First-principles data

Task: estimate the LDA result for the (11-20) face of Ag3Cu2Al3 [R3m, #160] (d_slab = 4.2 Å).
Answer: computed band gap 0.00 eV

Q: What does PBEsol give for V_{Sc}^0 (site 1 of 2) in ScAlN2 [R3m, #160] (supercell of 32 atoms)?
A: The net magnetic moment of the simulation cell (spin only) is 1 Bohr magnetons and the maximum site-projected spin moment is 0.564 Bohr magnetons.

Task: estimate the HSE06 result for BaPt2Cu2Au [Cccm, #66].
Answer: formation energy -0.40 eV/atom

Q: What does PBEsol give for Sb_{Se} in CdZn5SeTe5 [P3m1, #156] (1 in every 4 substituted)?
A: The substitutional energy is 2.10 eV.

Task: estimate the r²SCAN+rVV10 result for a neutral Nb vacancy in WNbS4 [P-6m2] (24-atom cell).
Answer: D(E) averaged from about 0.4 eV below to about 0.4 eV above EF 0.267 states/eV per atom

Q: What does PBEsol give for SrLaF5 [P4/mmm]?
A: The mean atomic volume is 14.1 A^3/atom.

Q: What does HSE06 give for CaScCuSe3 [P21/m]?
A: The mean atomic volume is 22.2 A^3/atom.

Task: estimate the PET-OMat-S (machine-learned potential) result for Sc5As3Se3 [Pmm2, #25].
Answer: bulk elastic modulus 25 GPa

Q: What does HSE06 give for Sb_{Te} in InTeS [Cmcm, #63] (1 in every 12 substituted)?
A: The substitutional energy is 0.27 eV.

Q: What does PET-OMat-S (machine-learned potential) give for Zr2Sn2FeCo [P4212, #90]?
A: The formation energy is -0.37 eV/atom.

Task: estimate the HSE06 result for the (100) face of WMo10 [C2/m, #12] (d_slab = 14.3 Å) (remark: doubtful: it includes the strain energy of another functional's geometry).
Answer: γ_surf 3.50 J/m^2

Task: estimate the GLLB-SC result for W2MoS6 [Cm, #8].
Answer: computed direct band gap 1.480 eV